Simulation summary

[r2SCAN+rVV10] 4-hydroxypent-3-en-2-one adsorbed on the bare W(110) surface, associative (non-dissociative) adsorption at 0.88 nm⁻²: shortest adsorbate–surface C–W distance = 2.20 Å, shortest adsorbate–surface O–W distance = 2.01 Å, shortest adsorbate–surface H–W distance = 2.04 Å, largest change in C-O bond length on adsorption = 0.151 Å, largest C-C bond length change upon adsorption = 0.091 Å, largest change in C-H bond length on adsorption = 0.059 Å